Simulation summary

HSE predicts that Ni on Si's site in 4H-SiC (P63mc) (4H polytype, charge +1, spin 1/2, on the hexagonal site of Si, about Cs symmetry, nucleus: Ni with 4 C at 1.92 to 1.94 Å, part of the defect and with the most spin) (remark: transition-metal guests' couplings missed their lab check; much of the isotropic part may be the PAW potential's error; the orbital term is left out, and may be large) has a principal ⁶¹Ni hyperfine value (smallest in size) of -49.9 MHz, a principal ⁶¹Ni hyperfine value (middle in size) of 66.0 MHz, a principal ⁶¹Ni hyperfine value (largest in size) of 86.8 MHz and a core-polarization part of the isotropic ⁶¹Ni hyperfine coupling of 62.0 MHz.
HSE gives Ni incorporated on the Hf sublattice in monoclinic HfO2 (charge -2, spin 1, about C1 symmetry, nucleus: Ni with 4 O at 1.97 to 2.20 Å, part of the defect and with the most spin) (remark: transition-metal guests' couplings missed their lab check; much of the isotropic part may be the PAW potential's error; the orbital term is left out, and may be large) a principal ⁶¹Ni hyperfine value (smallest in size) of 65.9 MHz, a principal ⁶¹Ni hyperfine value (middle in size) of 71.2 MHz, a principal ⁶¹Ni hyperfine value (largest in size) of 80.8 MHz and a core-polarization part of the isotropic ⁶¹Ni hyperfine coupling of 88.2 MHz.